bct silicon (I4/mmm, tetragonal), external pressure of 6 GPa / HSE06 hybrid DFT / (V − V_0)/V_0: -5.729 %